pristine (100) surface of TiN, reaction Ru(EtCp)2 → C14H17Ru* + H* (by C-H scission, on the surface's metal atoms; Ru(EtCp)2 = bis(ethylcyclopentadienyl)ruthenium) at a full inhibitor layer of benzaldehyde (bound by benzaldehyde → benzaldehyde*; 2.2 per nm²), less one molecule per cell,, 1.78 nm² slab cell, gas phase at 10 Pa; transition-state theory on rev-vdW-DF2//r2SCAN+rVV10 (remark: not checked against measurements; a higher saddle may lie on the way; assumes that the H is carried off; its electronic state is in doubt; no saddle was found; other bonds change too; the products lie above the transition state; with estimated vibrations); log10 of the net rate per site in s⁻¹, ignoring competing reactions (150 °C) 2.7; log10 of the net rate per site in s⁻¹, ignoring competing reactions (250 °C) 2.7; log10 of the net rate per site in s⁻¹, ignoring competing reactions (350 °C) 2.2
amorphous SiO2 with 4.1 OH per nm², reaction O-H* + Ni(dmap)2 → O-Ni(dmap)* + Hdmap (Ni(dmap)2 = bis(1-dimethylamino-2-propoxo)nickel) at a full inhibitor layer of (dimethylamino)trimethylsilane (bound by SiMe3(NMe2) + H* → SiC3H9* + C2H7N; 2.8 per nm²), less one molecule per cell,, 1.45 nm² cell, gas at 10 Pa; transition-state theory on ωB97M-V//r2SCAN+rVV10 (remark: not checked against measurements; no saddle was found; one patch of a glass that a learned potential made; the products lie above the transition state; the slab has a lower form; with estimated vibrations); log10 of the net rate per site in s⁻¹, ignoring competing reactions (150 °C) -1.4; log10 of the net rate per site in s⁻¹, ignoring competing reactions (250 °C) -0.1; log10 of the net rate per site in s⁻¹, ignoring competing reactions (350 °C) 0.7
clean Ru(0001) surface, reaction AlEt3 → AlEt2* + Et* (AlEt3 = triethylaluminium) at a full inhibitor layer of butanethiol (bound by BuSH → C4H9S* + ½ H2; 5.7 per nm²), less one molecule per cell,, 1.57 nm² slab cell, gas phase at 10 Pa; transition-state theory on rev-vdW-DF2//r2SCAN+rVV10 (remark: not checked against measurements; from a constrained structure, not a true saddle; the product can fall back, so it assumes a further step that takes 1 s; the top may be a constrained point on the way into the layer; with estimated vibrations); log10 of the net rate per site in s⁻¹, ignoring competing reactions (150 °C) -11.2; log10 of the net rate per site in s⁻¹, ignoring competing reactions (250 °C) -12.1; log10 of the net rate per site in s⁻¹, ignoring competing reactions (350 °C) -12.7
unpassivated a-HfO2 slab without adsorbates, reaction [C6H5N]H* + MoO2Cl2 → [C6H5N]MoO2Cl* + HCl at a full inhibitor layer of aniline (bound by aniline → C6H6N* + H*; 1.7 per nm²), less one molecule per cell,, 1.19 nm² slab cell, gas phase at 10 Pa; transition-state theory on HSE06-D3(BJ)//r2SCAN+rVV10 (remark: not checked against measurements; one patch of a glass that a learned potential made; the reference layer relaxed to a lower form; with estimated vibrations); log10 of the net rate per site in s⁻¹, ignoring competing reactions (250 °C) 0.2; log10 of the net rate per site in s⁻¹, ignoring competing reactions (400 °C) 3.4; log10 of the net rate per site in s⁻¹, ignoring competing reactions (550 °C) 4.1
clean W(110) surface, reaction AlMe2(OiPr) → AlC4H10O* + CH3* (AlMe2(OiPr) = isopropoxodimethylaluminium) at a full inhibitor layer of butanethiol (bound by BuSH → C4H9S* + ½ H2; 6.1 per nm²), less one molecule per cell,, 1.48 nm² slab cell, gas phase at 10 Pa; transition-state theory on optB88-vdW//r2SCAN+rVV10 (remark: not checked against measurements; from a constrained structure, not a true saddle; the inhibitors move aside, over an unknown barrier; the product can fall back, so it assumes a further step that takes 1 s; the reference layer relaxed to a lower form; the top may be a constrained point on the way into the layer; with estimated vibrations); log10 of the net rate per site in s⁻¹, ignoring competing reactions (150 °C) -13.1; log10 of the net rate per site in s⁻¹, ignoring competing reactions (250 °C) -13.7; log10 of the net rate per site in s⁻¹, ignoring competing reactions (350 °C) -14.0
clean Cu(111) surface, reaction Ru(EtCp)2 → C14H17Ru* + H* (by C-H scission; Ru(EtCp)2 = bis(ethylcyclopentadienyl)ruthenium) at a full inhibitor layer of thiophene (bound by thiophene → C4H3S* + ½ H2; 4.7 per nm²), less one molecule per cell,, 1.48 nm² slab cell, gas phase at 10 Pa; transition-state theory on r2SCAN+rVV10 (remark: not checked against measurements; assumes that the H is carried off; with estimated vibrations); log10 of the net rate per site in s⁻¹, ignoring competing reactions (150 °C) -10.2; log10 of the net rate per site in s⁻¹, ignoring competing reactions (250 °C) -8.4; log10 of the net rate per site in s⁻¹, ignoring competing reactions (350 °C) -7.1
a-Si3N4 slab terminated by NH2 (4.3 nm⁻²) and NH (4.3 nm⁻²), reaction N-H* + CCTBA → N-Co2(CO)6(C6H10·H)* (with further changes of bonds; CCTBA = dicobalt hexacarbonyl tert-butylacetylene), 1.16 nm² slab cell, gas phase at 10 Pa; transition-state theory on r2SCAN+rVV10 (remark: this method missed its lab check on sticking probabilities; a higher saddle may lie on the way; a lower path may exist; a lower, reacted state exists; its edge-sharing tetrahedra may be unusually reactive; one patch of a glass that a learned potential made; other bonds change too; the product can fall back, so it assumes a further step that takes 1 s; the slab has a lower form; with estimated vibrations); log10 of the net rate per site in s⁻¹, ignoring competing reactions (150 °C) -17.0; log10 of the net rate per site in s⁻¹, ignoring competing reactions (250 °C) -13.9; log10 of the net rate per site in s⁻¹, ignoring competing reactions (350 °C) -12.3; log10 of the net rate per site in s⁻¹, ignoring competing reactions (450 °C) -12.3
a-Al2O3 surface covered with fluorine at 7.2 atoms/nm², reaction Ru(EtCp)2 → Ru(EtCp)* + EtCp* (Ru(EtCp)2 = bis(ethylcyclopentadienyl)ruthenium), 1.11 nm² slab cell, gas phase at 10 Pa; transition-state theory on HSE06-D3(BJ)//r2SCAN+rVV10 (remark: r2SCAN+rVV10 missed its lab check on sticking probabilities; an unconfirmed saddle; crowded by its periodic images; one patch of a glass that a learned potential made; the product can fall back, so it assumes a further step that takes 1 s; the saddle may be that of another motion; the slab has a lower form; with estimated vibrations); log10 of the net rate per site in s⁻¹, ignoring competing reactions (150 °C) -37.7; log10 of the net rate per site in s⁻¹, ignoring competing reactions (250 °C) -31.9; log10 of the net rate per site in s⁻¹, ignoring competing reactions (350 °C) -29.0; log10 of the net rate per site in s⁻¹, ignoring competing reactions (450 °C) -26.9